bilayer of MoSSe (S-Mo-Se from the bottom) on MoSSe (Se-Mo-S from the bottom) sliding from AbA BcB to AbA CaC stacking, biaxially strained by +2%, stacking written from the bottom layer up, anion sites capitalized / rev-vdW-DF2 (remark: not checked against measurements; sensitive to the choice of valence shells) / energy of a shear domain wall (Frenkel-Kontorova model): 0.921 eV/nm / energy of a tensile domain wall (Frenkel-Kontorova model): 1.486 eV/nm / width of a tensile domain wall (Frenkel-Kontorova model): 5.52 nm
α-In₂Se₃-structured In₂S₃ bilayer, back to back with the fourfold sides outermost, AbBcA BaCcB → AbBcA CbAaC sliding, biaxially strained by -2%, stacking written from the bottom layer up, anion sites capitalized / LDA (remark: not checked against measurements; a layer's own planes slip at some shifts, so it may keep its form only by symmetry) / energy of a shear domain wall (Frenkel-Kontorova model): 0.710 eV/nm / energy of a tensile domain wall (Frenkel-Kontorova model): 1.336 eV/nm / width of a tensile domain wall (Frenkel-Kontorova model): 6.56 nm